Computed values

monoclinic HfO2 in P21/c, Ba on Hf's site next to interstitial Li, charge 0, spin 1/2, about C1 symmetry
functional: PBEsol on HSE06 geometries
remark: this charge is never the stable one
net spin on all the Ba atoms: 0.02 electrons
net spin on all the Hf atoms: -0.01 electrons
net spin on all the Li atoms: 0.00 electrons
net spin on all the O atoms: 1.00 electrons